{"compound": "PmY2In3Te6", "space_group": "C2/m", "method": "r²SCAN+rVV10", "states at Fermi level with spin-orbit coupling [per eV per atom]": 0.017}
{"compound": "Y2RhPt3Si4", "space_group": "P-4m2", "method": "r2SCAN meta-GGA", "states at Fermi level with spin-orbit coupling [per eV per atom]": 0.40, "cohesive energy with spin-orbit coupling [eV/atom]": 5.93}
{"compound": "Pd2IrTe2", "space_group": "Ibam", "method": "r2SCAN meta-GGA", "states at Fermi level with spin-orbit coupling [per eV per atom]": 0.31}
{"compound": "Y6BiSe5", "space_group": "C2/m", "method": "r²SCAN+rVV10", "states at Fermi level with spin-orbit coupling [per eV per atom]": 0.42}
{"compound": "NiPdPtCu", "space_group": "I-4m2", "method": "r2SCAN meta-GGA", "states at Fermi level with spin-orbit coupling [per eV per atom]": 0.66}
{"compound": "TaRhIr", "space_group": "P63/mmc", "method": "r2SCAN meta-GGA", "states at Fermi level with spin-orbit coupling [per eV per atom]": 0.62, "cohesive energy with spin-orbit coupling [eV/atom]": 6.99}
{"compound": "La4Ir2Au", "space_group": "Pnma", "method": "r2SCAN meta-GGA", "states at Fermi level with spin-orbit coupling [per eV per atom]": 0.62}
{"compound": "Ir4CuB3", "space_group": "Pmmm", "method": "r2SCAN meta-GGA", "states at Fermi level with spin-orbit coupling [per eV per atom]": 0.32, "cohesive energy with spin-orbit coupling [eV/atom]": 6.21}